Calculated properties

According to r²SCAN, O-site vacancy in a low-density amorphous InGaZnO<sub>4</sub> model (4.75 g/cm³) (168-atom sample no. 2) (remark: a learned potential made the glass; not checked against measurements) has a long-range migration enthalpy E<sub>m</sub> from the ground-state site, q = +2 of 1.88 eV.